DFT results

* SrMg2Rh3 in P6/mmm: r²SCAN net spin moment 0.00 μ_B/atom
* LiLuIn2 intermetallic in Fm-3m: GGA-PBE net spin moment 0.00 μ_B/atom
* OSU in P4/nmm: r²SCAN net spin moment 0.00 μ_B/atom
* K2CoTe2 in Ibam: r²SCAN net spin moment 0.00 μ_B/atom
* H6MgO6Si in P1: r2SCAN+rVV10 net spin moment 0.00 μ_B/atom
* K2CaSn in Fm-3m: r2SCAN+rVV10 net spin moment 0.00 μ_B/atom
* Bi3I2LiO4 in Cmcm: r2SCAN+D4 net spin moment 0.00 μ_B/atom
* beta-AlB4Lu: GGA-PBE net spin moment 0.00 μ_B/atom
* K2Rb4Te3Xe3 in I4/mmm: r²SCAN net spin moment 0.00 μ_B/atom
* Al2CuN4P in I-42m: r²SCAN net spin moment 0.00 μ_B/atom
* potassium chromium fluoride (K3Cr4F12) in P1: r2SCAN+U net spin moment 0.79 μ_B/atom
* CdI2-type S2Zr: GGA-PBE net spin moment 0.00 μ_B/atom
* AuBaFTe in P42/ncm: r2SCAN+rVV10 net spin moment 0.00 μ_B/atom
* barium gallium tin telluride (BaGa2SnTe6) in P1: r2SCAN+rVV10 net spin moment 0.00 μ_B/atom
* molybdenum cobalt silicide (MoCoSi) in Cmcm: r²SCAN net spin moment 0.00 μ_B/atom
* potassium aluminum titanium oxide (KAlTiO4) in P63: r²SCAN net spin moment 0.00 μ_B/atom
* zinc manganese chloride (ZnMnCl4) in Fdd2: r2SCAN+U net spin moment 0.00 μ_B/atom
* Hf3Ni2IrH3 in P-1: r²SCAN net spin moment 0.00 μ_B/atom
* GdCuAu in Imm2: r²SCAN net spin moment 0.00 μ_B/atom
* BF2N2P in P-421m: optB86b-vdW net spin moment 0.00 μ_B/atom
* UPdPt2 intermetallic in P4/mmm: r2SCAN+rVV10 net spin moment 0.56 μ_B/atom
* cesium silver fluoride (Cs2Ag2F13) in P-1: r²SCAN net spin moment 0.06 μ_B/atom
* Na2Ni(SeO4)2·2H2O in P-1: r2SCAN+U+rVV10 net spin moment 0.00 μ_B/atom
* AgBI4 in Cc: r²SCAN net spin moment 0.00 μ_B/atom
* lithium nickel cobalt fluoride (LiNiCoF6) in Cmmm: r2SCAN+U net spin moment 0.22 μ_B/atom
* lead palladium oxide (PbPdO4) in P2/m: r²SCAN net spin moment 0.00 μ_B/atom
* As in R3m: r2SCAN+rVV10 net spin moment 0.00 μ_B/atom
* potassium silver telluride (KAgTe) in P-6m2: HSEsol net spin moment 0.00 μ_B/atom
* lanthanum magnesium aluminum telluride (LaMgAlTe4) in I222: r²SCAN net spin moment 0.00 μ_B/atom
* Ba3Mg2Sb2Te2 in R-3m: r2SCAN+rVV10 net spin moment 0.00 μ_B/atom
* GdMg8Ru intermetallic in P4/mmm: r²SCAN (remark: the magnetic order is undecided) net spin moment 0.00 μ_B/atom
* LiMgCu in I4mm: r²SCAN net spin moment 0.00 μ_B/atom